DFT results

DFT-LDA run on KTaO3 (space group Pm-3m), at 5 GPa finished: average electron effective mass = 0.37 m₀ [experiment: KTaO3 (perovskite, Pm-3m) at ambient pressure: electron mass 0.8 m_e (density-of-states, Seebeck coefficient)]
SCAN run on KInSe2 (space group I4/mcm) finished: average electron effective mass = 0.25 m₀
PBE+D3 run on B3 aluminum phosphide, -1% isotropic strain within the (001) plane finished: average electron effective mass = 0.33 m₀
DFT-LDA run on monoclinic zirconia (space group P2_1/c, #14), under 12 GPa (remark: doubtful) finished: average electron effective mass = 0.95 m₀